First-principles data

Cr$_{2}$S$_{3}$ in Immm, #71; r2SCAN+rVV10; largest atomic moment 2.71 μB; magnetisation 0.00 T; lead of parallel spins over the best other order -44.3 meV per magnetic atom [measured: Cr2S3 (β, R-3): ordered moment 1.72 μB (for Cr, 4.2 K, Cr I site)]